Computed values

Crystal; Symmetry; Case; Theory; Lowest ω_opt(Γ) (< 0 if imaginary) [cm^-1]
tetragonal zinc fluoride; -; -; PET-OMat-S+D3(BJ) (machine-learned potential); -34.52
HgMgSe2; P3m1; -2.25% uniaxial strain along [1-100]; GGA-PBEsol; 30.54
rutile-type iridium oxide; -; +1.5% biaxial strain in the (110) plane, other dimensions held; GGA-PBE; 166.7
MgO2Zn; P3m1; +4.5% shear strain between [1-100] and [11-20]; r²SCAN; 130.7
PbCdSeTe; R3m; -; PET-OMat-S (machine-learned potential); 43.83
Cd2IP; R3m; -; PET-OMat-S+D3(BJ) (machine-learned potential); 38.26
CdHgS3Zn; P3m1; -; Stillinger-Weber (force field); 56.38
C5Nb3Ta2; C2/m; -; SevenNet-l3i5 (machine-learned potential); 76.12
N2NbZr; P4/mmm; -1% uniaxial strain along [110]; GGA-PBE; 137.3
CdHgSSe; R3m; -1% biaxial strain in the (0001) plane; Stillinger-Weber (force field); 64.90
Ga2SSe; P-6m2; -; PBE+D3(BJ); 20.79
rutile TiO2; P42/mnm; -3% biaxial strain in the (001) plane; GFN1-xTB (tight binding); -192.2
iron(II) bromide; -; 2D sheet; GGA-PBE; 84.82
HZO; P-4m2; -; MACE-MPA-0+D3(BJ) (machine-learned potential); 66.82
TbAg2Ga; Fm-3m; -; PET-OMat-S (machine-learned potential); 90.85
InSe; I4/mcm; on the lattice of InTe; MACE-MPA-0 (machine-learned potential); -35.31